According to GGA-PBEsol, FeCoPd (P3m1) (+2% [0001] uniaxial strain) has a mean transverse strain of -0.737 %. At the rev-vdW-DF2 level, ordered W0.75Mo0.25Se2 (P-6m2) (-0.75% [1-100] uniaxial strain) shows a mean transverse strain of 0.133 %. At the GGA-PBEsol level, Hf3AuZn2 (P-3m1) (+2% uniaxial strain along [0001]) shows a mean transverse strain of -0.697 %. According to GGA-PBEsol, ilmenite MgTiO3 (-2% [11-20] uniaxial strain) has a mean transverse strain of 0.629 %. According to GGA-PBEsol, high quartz (SiO2) (-1.5% [1-100] uniaxial strain) has a mean transverse strain of 0.485 %. At the GGA-PBE level, Y5Si3C (P6_3/mcm) (+3.6% [1-100] uniaxial strain) shows a mean transverse strain of -0.874 %. According to GGA-PBEsol, ordered Ge0.625Si0.375 (P3m1) (-1.2% [0001] uniaxial strain) has a mean transverse strain of 0.191 %. At the GGA-PBE level, CoZrP2 (P4/nmm) (+2% uniaxial strain along [001]) shows a mean transverse strain of -0.516 %. According to GGA-PBE, NbSi4C5 (I-4m2) (-0.5% [001] uniaxial strain) has a mean transverse strain of 0.153 %. According to GGA-PBEsol, PdCu7In4 (P-3m1) (+0.5% [11-20] uniaxial strain) has a mean transverse strain of -0.223 %. According to GGA-PBEsol, ordered Sn0.25Si0.75 (R3m) (-1.5% [0001] uniaxial strain) has a mean transverse strain of 0.308 %. At the GGA-PBEsol level, ZnGeN2 (R3m) (+1% [0001] uniaxial strain) shows a mean transverse strain of -0.196 %.